{"compound": "InBAl₂N₄", "space_group": "P3m1, No. 156", "method": "DFT-PBEsol", "remark": "without LO-TO splitting", "highest optical phonon frequency at Γ [cm^-1]": 1140}